When BN: monolayer hexagonal BN with 1 Al and 4 C added, and 1 B removed, structure e04f4b is calculated with PBEsol, the E − E_initial is -8.54 eV.

When PaRhSi3 (I4mm) is calculated with r²SCAN, the ΔHf is -0.7 eV per atom.

When the (110) surface plane of NbTc (Pm-3m) is calculated with GGA-PBE, the E_surf is 2.7 J/m^2.

We ran r²SCAN on Nb4AlSn2Si (I4/mcm) and found that its ΔHf is -0.3 eV per atom.

We ran r²SCAN, against HSE06's band edges on interstitial H in CuScSe2 (C2/m) and found that its donor ionization energy ΔED from the conduction band edge is 0.69 eV, its interstitial hydrogen acceptor energy EA − EV is 0.85 eV and its deepest defect energy level (above the VBM or below the CBM, whichever is closer) is 0.69 eV.

When a vacancy on the silver sublattice in chalcopyrite silver aluminium sulfide (I-42d) is calculated with r²SCAN, against HSE06's band edges, the acceptor transition level relative to the valence band maximum is 0.47 eV and the deepest defect energy level (above the VBM or below the CBM, whichever is closer) is 0.47 eV.

We ran HSE on ZrSiO4 (zirconium silicate) (I41/amd) and found that its calculated lowest direct bandgap is 6.79 eV.

When trigonal tripotassium sodium diselenate is calculated with HSE, the calculated band-gap energy is 6.0 eV.

We ran r²SCAN on Ta2TcRhAs2 (P21/m) and found that its V/N is 15 Å3/atom.

We ran GGA-PBEsol on the AlGa3P4/SiGe heterostructure with a cation-first interface and −2% strain in SiGe and found that its unsigned barrier strain is 0.0476 %.

We ran r²SCAN+rVV10 on Ca3Be4Zn2As6 (C2/m) and found that its ρ_calc is 4.40 g cm⁻³, its formation energy with respect to competing phases is 12 meV atom⁻¹ and its cohesive energy (E_coh) is 3.70 eV per atom.

We ran r²SCAN on LaMgAlS4 (I222) and found that its V/N is 23 Å3/atom.

We ran PBE on Cu3Ga on Cu(111) at a strain of −1%, a temperature of 150 °C and a pressure of 10000 Pa (remark: counted from water less hydrogen) and found that its O adsorbate energy is 1.20 eV.

When Rh3CdB (Pm-3m) is calculated with GGA-PBE, the ρ_calc is 10.12 g cm⁻³, the formation energy with respect to competing phases is 13 meV atom⁻¹, the cohesive energy (E_coh) is 5.04 eV per atom and the density of states at the Fermi level is 0.93 per eV per atom.

We ran GGA-PBEsol on Al3GaSb4 on Ga3InAs2Sb2 at +0% strain, cation first and found that its unsigned barrier strain is 2.54 %.

When Y2Hf2HO (P-4m2) is calculated with GGA-PBE, the V/N is 20 Å3/atom.